At the vdW-DF3-opt1 level, the (10-10) surface of YSeF (space group P63/mmc) (10.5 Å film) shows an electron affinity of 4.4 eV.

At the r2SCAN meta-GGA level, a neutral barium interstitial in Ba<sub>2</sub>CaAu<sub>3</sub>Sn<sub>4</sub> (space group P-4m2) (relative to the pure elements, supercell of 30 atoms) shows a formation energy of 0.9 eV.